First-principles data

Within revPBE, cubic SiPb (Fm-3m, no. 225) is found to have an atomic volume of 26.1 Å³ per atom.